First-principles data

the reaction Al(acac)I2* → AlI2* + acac* on Al-terminated NiAl(100), acac: acetylacetonate by r²SCAN+rVV10//rev-vdW-DF2 (remark: this method puts whole depositions too far uphill; an adsorbate has partly split) → reaction energy for separately adsorbed reactants and products 0.45 eV